{"compound": "4H-silicon carbide", "system": "Cl-P pair (Cl_C–P_C), 4H polytype, charge -1, C1 symmetry, local vibrational mode: the highest of 2, in a phonon gap", "method": "HSE06 at r²SCAN's lattice", "remark": "its lab check passed, but had no case like this", "ν_harm [cm-1]": 665}